Computed values

LaMg2PtGe [I4mm] by r²SCAN → mean Bader basin volume V_Bader of La 23.2 Å3, mean Bader basin volume V_Bader of Mg 6.8 Å3, mean Bader basin volume V_Bader of Pt 38.7 Å3, mean Bader basin volume V_Bader of Ge 33.6 Å3
LaNiAl [P21/c] by r²SCAN → mean Bader basin volume V_Bader of La 23.7 Å3, mean Bader basin volume V_Bader of Ni 24.4 Å3, mean Bader basin volume V_Bader of Al 15.6 Å3
LaNiRhZn [R3m] by r²SCAN → mean Bader basin volume V_Bader of La 22.8 Å3, mean Bader basin volume V_Bader of Ni 16.3 Å3, mean Bader basin volume V_Bader of Rh 21.6 Å3, mean Bader basin volume V_Bader of Zn 16.0 Å3
La2IrCu3Ga4 [P-4m2] by r²SCAN → mean Bader basin volume V_Bader of La 21.6 Å3, mean Bader basin volume V_Bader of Ir 23.6 Å3, mean Bader basin volume V_Bader of Cu 16.4 Å3, mean Bader basin volume V_Bader of Ga 17.0 Å3
RbTl2NbO4 [Pmn21] by r2SCAN+rVV10 → mean Bader basin volume V_Bader of Rb 25.5 Å3, mean Bader basin volume V_Bader of Tl 33.3 Å3, mean Bader basin volume V_Bader of Nb 11.9 Å3, mean Bader basin volume V_Bader of O 17.7 Å3
MgV6O15 [P1] by r2SCAN+U → mean Bader basin volume V_Bader of Mg 5.7 Å3, mean Bader basin volume V_Bader of V 6.8 Å3, mean Bader basin volume V_Bader of O 13.9 Å3
La3Al [Pm-3m] by r²SCAN → mean Bader basin volume V_Bader of La 29.2 Å3, mean Bader basin volume V_Bader of Al 36.3 Å3
KGaAl2Br8 [R-3] by r2SCAN+rVV10 → mean Bader basin volume V_Bader of K 25.2 Å3, mean Bader basin volume V_Bader of Ga 24.9 Å3, mean Bader basin volume V_Bader of Al 5.3 Å3, mean Bader basin volume V_Bader of Br 40.7 Å3
Fe6Pd5Pt [Immm] by r²SCAN → mean Bader basin volume V_Bader of Fe 10.9 Å3, mean Bader basin volume V_Bader of Pd 16.1 Å3, mean Bader basin volume V_Bader of Pt 18.5 Å3
Cr2CoPt8 [C2/m] by r²SCAN → mean Bader basin volume V_Bader of Cr 9.6 Å3, mean Bader basin volume V_Bader of Co 10.0 Å3, mean Bader basin volume V_Bader of Pt 16.6 Å3
SrPt4Si4 [I422] by r²SCAN → mean Bader basin volume V_Bader of Sr 19.8 Å3, mean Bader basin volume V_Bader of Pt 25.2 Å3, mean Bader basin volume V_Bader of Si 10.7 Å3
SrAu2BiSb [P21/m] by r2SCAN+rVV10 → mean Bader basin volume V_Bader of Sr 20.6 Å3, mean Bader basin volume V_Bader of Au 27.1 Å3, mean Bader basin volume V_Bader of Bi 30.0 Å3, mean Bader basin volume V_Bader of Sb 26.9 Å3